Computed values

Within HSE06 hybrid DFT, P on Si's site with added H near the interface of nitrided SiO2 on 4H-SiC(11-20) (2.2 Å into the 4H-SiC from interface 1) (remark: one site in one model; its depth differs with its charge) is found to have a net spin moment (charge state +1) of 1 μB and a largest Hirshfeld spin of one atom, on P (charge state +1) of 0.41 μB.
interstitial O near the interface of Al2O3 on Si(001) (5.2 Å into the amorphous Al2O3 from interface 2, the lower (001) face of Si against Al2O3, bonded to 2 Al + 1 O at charge 0, bonded to 3 Al at charge -2) was studied in HSE06 hybrid DFT (remark: one site in one model), where its net spin moment (charge state 0) equals 0.00 μB, its length of the O atom's shortest bond, to O (charge state 0) equals 1.444 Å and its intrinsic atomic orbital (IAO) charge of the O atom (charge state 0) equals -0.43 e.
Ge on Si's site near the interface of HfO2/SiO2 on Si(001) (0.7 Å into the amorphous SiO2 from interface 2, the first interface of SiO2 with HfO2, at a site bonded to 4 O) was studied in HSE06 hybrid DFT (remark: one site in one model), where its net spin moment (charge state -1) equals 1 μB, its length of the Ge atom's shortest bond, to O (charge state -1) equals 1.790 Å, its intrinsic atomic orbital (IAO) charge of the Ge atom (charge state -1) equals 1.20 e and its largest Hirshfeld spin of one atom, on Ge (charge state -1) equals 0.44 μB.
Within HSE06 hybrid DFT, Cl-decorated O vacancy near the interface of amorphous HfO₂ on amorphous SiO₂ (a-HfO₂ side of interface 1, d = 2.7 Å) (remark: one site in one model) is found to have a net spin moment (charge state -1) of 0.00 μB, a length of the Cl atom's shortest bond, to Hf (charge state -1) of 2.557 Å and an intrinsic atomic orbital (IAO) charge of the Cl atom (charge state -1) of -0.21 e.